DFT results

| formula | space group | system | method | remark | result |
|---|---|---|---|---|---|
| La2Y3 (0001) | #166 | d_slab = 14.5 Å | HSE06 | doubtful: it includes the strain energy of another functional's geometry | γ_surf 1.06 J m-2 |
| PtCu3Zn4 | #51 | - | HISS | - | density of states within about 0.4 eV of the Fermi energy 0.224 states/eV per atom |
| KTl2Br3 | #12 | - | AM05 | - | computed largest spacing between adjacent energy levels near the Fermi level 3.029 eV; computed energy of the lowest unoccupied state relative to the highest occupied state 3.029 eV |
| MnPt4Co5 | #83 | - | PBEsol | - | unit-cell edge length a 5.882 Å; c 3.657 Å; mass density 14.83 g cm⁻³; average nearest-neighbor distance 2.591 Å; average distance from Co to its 12 nearest neighbors 2.616 Å |
| Pt2Ag | P3 | Co substituting for Pt (site 1 of 4), 1 in 24 | r²SCAN | - | energy of substitution 0.22 eV |
| Cd6SSe2Te3 | Pmm2 | - | mBEEF | - | computed largest spacing between adjacent energy levels near the Fermi level 1.033 eV; computed energy of the lowest unoccupied state relative to the highest occupied state 1.033 eV |
| CuFeSe2 | #111 | neutral Ar_i, 32 atoms per supercell | PBEsol | - | density of states within about 0.4 eV of the Fermi energy 0.472 states/eV per atom; cell spin magnetic moment 0.001 μ_B; maximum local spin moment 2.796 μ_B |
| TaRhNi4 | #216 | neutral V_Rh, 24-atom host supercell, chemical potentials taken from the elemental phases | r²SCAN | - | E_f 2.61 eV |
| ordered AlP0.4Sb0.6 (1 0 0) | #44 | d_slab = 8.3 Å | HSE06 | - | computed lowest direct bandgap 1.644 eV |
| Mn2Ag2AsS6 | #12 | - | PBEsol | not the ground state | mean atomic volume 19.1 A^3/atom |
| ordered Sn0.5Ge0.5 | #160 | neutral V_Ge (site 1 of 7), 42 atoms per supercell | rev-vdW-DF2 | - | density of states within about 0.4 eV of the Fermi energy 0.220 states/eV per atom |
| HfPdSn | #186 | Zr_Hf, 1/12 substitution | PBEsol | - | energy of substitution -0.32 eV |